At the MACE-MPA-0 (machine-learned potential) level, HfV2B6 (P6/mmm) shows an energy of formation of -0.78 eV/atom.
According to DFT-PBEsol, BrHgLiS (P3m1, no. 156) has an energy of formation of -0.88 eV/atom.
According to DFT-HSE06, Au6Bi3SeTe2 (Cm, no. 8) (remark: doubtful: it includes the strain energy of another functional's geometry) has an energy of formation of 0.00 eV/atom.
At the DFT-HSE06 level, MgNOY (Pmc21, no. 26) shows an energy of formation of -2.21 eV/atom.
At the r²SCAN+rVV10 level, ordered TiS0.5SeTe0.5 (P3m1, no. 156) (remark: doubtful: it includes the strain energy of another functional's geometry) shows an energy of formation of -1.25 eV/atom.
According to DFT-r2SCAN, In3AlAs2Bi2 (Fmm2) has an energy of formation of -0.21 eV/atom.
At the PET-OMAD-S (machine-learned potential) level, Ga4Ti2Zr (I4/mmm, no. 139) shows an energy of formation of -0.58 eV/atom.
At the optB88-vdW level, Ca2Pd2Zn (Immm) (remark: doubtful: it includes the strain energy of another functional's geometry) shows an energy of formation of -0.76 eV/atom.